1. a-InGaZnO4 at a low density of 4.75 g/cm³, In atom (bonded to 4 O at 2.03 to 2.25 Å), defect-free, melt-quenched sample 3: LAK on r2SCAN geometries (remark: such values missed their lab check, which had only other elements; a learned potential made the glass) ¹¹⁵In quadrupolar coupling constant C_Q 377 MHz